Calculated properties

Compound; Symmetry; Functional; Shear modulus (Hill average) [GPa]; Young's modulus (Hill average) [GPa]; Elastic constant C11 [GPa]; Elastic constant C12 [GPa]; Elastic constant C13 [GPa]; Elastic constant C33 [GPa]
BeRb4P2; R-3m, #166; PET-MAD-S 1.6 (machine-learned potential); 6.97; 18.45; 28.24; 13.04; 8.56; 40.36